First-principles data

* (10-11) SrMg$_{2}$As$_{2}$ surface (P-3m1, No. 164), 6.8 Å thick film: DFT-HSE06 specific surface energy 0.52 J/m²
* Hf$_{2}$S$_{3}$Te (Pm, No. 6): r2SCAN+D3(BJ) atomic volume 25.0 A^3/atom
* SrZn2As2, (100) film, about 8 Å thick (on the ordered crystal's own axes), with P for the outermost As: DFT (LDA) E$_{vac}$ − E$_{CBM}$ 3.20 eV
* CuCoAl (P-62m, No. 189): mBEEF N(E) within ~0.4 eV of E$_{F}$ 0.459 states/eV per atom, spin polarization near the Fermi level -17.60 %, maximum spin magnetic moment on a single atom 1.475 μ_B
* (0001) RhAl$_{3}$ surface (P6$_{3}$/mmc, No. 194), 11.6 Å thick film: DFT-r2SCAN WF 3.98 eV
* ScCu3Ga2 (P63/mmc), Hf substituting for Sc, 1 in 6: DFT-r2SCAN unit-cell edge length a 4.135 angstrom, cell length c 11.65 angstrom, ⟨d$_{NN}$⟩ (dopant site, 14-fold coordination) 2.883 angstrom, volume change per atom -0.274 %
* La$_{2}$Y$_{2}$Lu$_{2}$O$_{9}$ (P-3m1, No. 164), Sc-for-Y substitution, 1 out of 6: r2SCAN+D3(BJ)-ATM energy of substitution 0.59 eV
* ErSeI (Pmmn, No. 59), isolated sheet, N = 2 layers: HSE06+D3(BJ) (remark: not the ground state) theoretical bandgap 2.97 eV
* CdSb2 (P-3m1): DFT-r2SCAN N(E) within ~0.2 eV of E$_{F}$ 0.407 states/eV per atom
* WPt3 (P63/mmc), (10-10) surface, 9.5 Å film: DFT-HSE06 N(E) within ~0.2 eV of E$_{F}$ 0.422 states/eV per atom
* (100) FeRhPd surface (P4/nmm, No. 129), 4.0 Å thick film: DFT-r2SCAN net magnetic moment μ 1.60 μB/atom
* SrYGa (P4/nmm): DFT-HSE06 N(E) within ~0.4 eV of E$_{F}$ 0.290 states/eV per atom